First-principles data

Li₃BiO₄ (I-42m, #121) by PET-OMat-S (machine-learned potential) (remark: without LO-TO splitting) => highest optical phonon frequency at Γ 575 cm^-1
ordered Hf₃Zr₀.₅Ti₀.₅O (P4/mmm, #123) by DFT-r2SCAN => mean atomic volume 17.9 Å³/atom
NiAgAl₂ (Fm-3m, #225) by DFT-HSE06 => heat of formation -0.29 eV/atom
Hf₃Ge₄ (Cmcm, #63) by optB88-vdW => density of states N(E) averaged over approximately E_F ± 0.4 eV 0.382 states/eV per atom
Au₃Cu₇ (C2/m, #12) by DFT-PBEsol => density of states N(E) averaged over approximately E_F ± 0.2 eV 0.285 states/eV per atom
barium zinc tungstate (Fm-3m, #225) by DFT (LDA) => calculated band gap 2.93 eV
V6C3N (R3) by r2SCAN-L => density of states N(E) averaged over approximately E_F ± 0.2 eV 0.666 states/eV per atom
V₃MnGa₂C₂ (P-6m2, #187) by DFT-PBEsol => density of states N(E) averaged over approximately E_F ± 0.4 eV 0.654 states/eV per atom, spin polarisation of the electronic states near the Fermi level 9.28 %, highest spin magnetic moment among all atomic sites 1.566 μB, relative energy vs. P3m1 ordering 0.417 meV atom⁻¹
HfTa₂WO₁₀ (P4, #75), at p = 10 GPa by DFT-r2SCAN => optical transition energy (median) 7.914 eV
Ba₂Mg₂Sb₃ (C2/m, #12) by PET-OMat-S (machine-learned potential) => heat of formation -0.82 eV/atom
Mn₆NiBi₂ (P-62m, #189), -3% biaxial strain parallel to (10-10) by MACE-MPA-0 (machine-learned potential) => mean atomic volume 16.8 Å³/atom
GdCu₂Ge₂ (I4/mmm, #139) by PBEsol+SOC => density of states N(E) averaged over approximately E_F ± 0.2 eV 0.294 states/eV per atom, highest spin magnetic moment among all atomic sites 6.736 μB, maximum absolute m_orb over all atomic sites 0.070 μB
PdTeSe (Pmn2₁, #31) by DFT-HSE06 => calculated band gap 0.00 eV
NiVO₄ (Imma, #74), -1.2% biaxial strain parallel to (001) by GAM => density of states N(E) averaged over approximately E_F ± 0.4 eV 0.434 states/eV per atom, spin polarisation of the electronic states near the Fermi level -14.85 %, highest spin magnetic moment among all atomic sites 0.733 μB
HfTa₂Si₂ (P4/mbm, #127) by MACE-MPA-0 (machine-learned potential) => polycrystalline shear modulus in the Voigt-Reuss-Hill approximation 115.5 GPa, E_VRH 286.6 GPa, elastic modulus C11 321.4 GPa, elastic modulus C12 96.43 GPa, elastic modulus C13 130.0 GPa, elastic modulus C33 298.9 GPa
AgMn₂GaTe₄ (I-42m, #121) by MACE-MPA-0 (machine-learned potential) (remark: not the ground state) => heat of formation -0.25 eV/atom
FeCoB₂ (P2₁/m, #11), P21/m-type order, 40% pairs of dissimilar atoms by DFT-PBEsol => mean atomic volume 7.6 Å³/atom
TaNi₇ (P-6m2, #187) by AM05+SOC (remark: doubtful: the average over energy may be far from the value at the Fermi level itself, and can even change the other way) => density of states N(E) averaged over approximately E_F ± 0.2 eV 1.406 states/eV per atom
Co₂Ni₃ (I4/mmm, #139) by PET-OMat-S (machine-learned potential) => mean atomic volume 10.8 Å³/atom
Mn₂Se₃ (P2₁/m, #11) by DFT-r2SCAN => mean atomic volume 21.3 Å³/atom
Zr₂WTi₂C₅ (R3m, #160) by DFT-r2SCAN => mean atomic volume 11.3 Å³/atom
cesium tin tribromide (P4/mbm, #127), +3% (001) biaxial strain, out-of-plane dimension fixed by M06-2X => calculated band gap 3.49 eV
Ta₃TiRh₄Cu₁₆ (P-43m, #215), at p = 6 GPa by DFT-PBEsol => density of states N(E) averaged over approximately E_F ± 0.4 eV 0.468 states/eV per atom
Nb₃TeI₇ (P3m1, #156), +0.8% [11-20] uniaxial strain by HSE06+D3(BJ) => calculated minimum direct energy gap 1.195 eV